{"formula": "AgTlS", "sg": "Pnma", "xc": "DFT (PBEsol)", "remark": "doubtful: the gap is so narrow that the bands may be inverted", "mean electron effective mass [m_e]": 0.29}